DFT results

r2SCAN+rVV10 run on Cs2TaBr6 (I4/mmm) finished: magnetization M = 0.00 Bohr magnetons per atom
r2SCAN meta-GGA run on Ti4MoSi2B (Fmmm) finished: E_f = -0.72 eV atom⁻¹
HSE06 hybrid DFT run on Cs2Au2ICl5 (Pmm2) finished: theoretical smallest valence-to-conduction band separation at the same k-point = 0.62 eV
GGA-PBE run on LaPtAl3 (I4mm) finished: mass per unit volume = 6.69 g/cm3, ΔE vs. competing phases = -18 meV/atom, crystal binding energy relative to isolated atoms = 4.86 eV atom⁻¹, density of states at the Fermi level = 0.53 per eV per atom